First-principles data

## delafossite CuAlO2 [R-3m]
fully quasi-harmonic phonons in HSE06 (with r2SCAN's k-mesh correction) results
HSE06 fully quasi-harmonic mean linear CTE at 300 K: 6.4 10⁻⁶/K
measured: linear thermal expansion coefficient 4.1 10⁻⁶/K (delafossite, along c)